First-principles data

| crystal | space group | case | method | remark | ΔE_f [eV] |
|---|---|---|---|---|---|
| MgZn5Se2Te4 | #156 | neutral Se on the Te site (SeTe) (site 4 of 4), 36-atom cell, from the pure elements | r2SCAN | - | -0.5 |
| VZn2Ga | P4/mmm | neutral Ga vacancy, 32-atom cell, from the pure elements | HSE06 | doubtful: it includes the strain energy of another functional's geometry | 2.4 |
| Zr5C4N | Immm | neutral C vacancy (site 2 of 2), 30-atom cell, from the pure elements | HSE06 | doubtful: it includes the strain energy of another functional's geometry | 1.4 |
| Sc3Ga2Al3P8 | Cmm2 | neutral Sc vacancy (site 2 of 2), 32-atom cell, from the pure elements | PBEsol | doubtful: the cell, or its vacuum, may be too small for this result | 4.4 |
| Rh6BSn4 | #194 | neutral vacancy on the Sn sublattice (VSn) (site 1 of 3), 44-atom cell, from the pure elements | PBEsol | - | 3.8 |
| SrS2 | #15 | neutral vacancy on the Sr sublattice (VSr), 24-atom cell, Sr-rich | PET-OMat-S+D3(BJ) (machine-learned potential) | - | 6.5 |
| Li2In2SiS6 | #9 | neutral vacancy on the In sublattice (VIn) (site 2 of 2), 44-atom cell, from the pure elements | PBEsol | - | 4.0 |
| VWRh6 | P-6m2 | neutral Rh vacancy (site 1 of 2), 24-atom cell, from the pure elements | rev-vdW-DF2 | doubtful: it includes the strain energy of another functional's geometry | 2.6 |
| Hf2S3Se | P21/m | neutral S vacancy (site 2 of 3), 24-atom cell, from the pure elements | SevenNet-0 (machine-learned potential) | doubtful: it includes the strain energy of another functional's geometry | 2.9 |
| Ti3Nb3Al10 | #65 | neutral vacancy on the Ti sublattice (VTi) (next to 8 Al and 4 Ti), 32-atom cell, from the pure elements | r²SCAN+rVV10 | doubtful: it includes the strain energy of another functional's geometry | 2.0 |
| MnCo5Ga6 | #71 | neutral Mn on the Co site (MnCo) (site 1 of 3), 24-atom cell, from the pure elements | PBEsol | - | 0.5 |
| CaAlSiN3 | #4 | neutral vacancy on the Si sublattice (VSi), 36-atom cell, from the pure elements | r²SCAN+rVV10 | - | 11.7 |